Calculated properties

4H-germanium (under +3% shear between [0001] and [11-20]) was studied in DFT-r2SCAN, where its strain energy equals 3.027 meV atom⁻¹ and its shearing stress (τ) equals 1.402 GPa.

Within vdW-DF-C09, rhombohedral Al2B3N3P2 (space group R3m) (remark: doubtful: it includes the strain energy of another functional's geometry) is found to have a formation energy of -0.63 eV atom⁻¹.

cubic CuSnSb (space group F-43m) was studied in DFT-r2SCAN, where its formation energy equals 0.11 eV atom⁻¹.

In2SnO (space group P63/mmc) was studied in DFT-HSE06, where its formation energy equals -0.36 eV atom⁻¹.

Within DFT (LDA), rhombohedral BiTiF6 (space group R-3) is found to have a DOS within ~0.2 eV of EF of 0.888 states/eV per atom, a spin polarization P close to the Fermi level of 99.96 % and a maximum local spin moment of 0.840 Bohr magnetons.

Within DFT-PBEsol, tetragonal CaPtPd2 (space group P4/mmm) (remark: without LO-TO splitting) is found to have a highest-frequency Γ mode without LO–TO splitting of 244 cm⁻¹.

Within PET-OMAD-S (machine-learned potential), In2AlPAs2 (space group Pm) is found to have a Debye characteristic temperature from elastic data of 278.4 K.

cubic Co7Al (space group Fm-3m) (+1.6% (001) biaxial strain) was studied in DFT-PBEsol, where its atomic volume equals 10.8 Å^3/atom.